As₃LiO₈ [C2/m, monoclinic], (001) plane strained biaxially by -1.5%
functional: HSE06
calculated minimum vertical band gap: 3.391 eV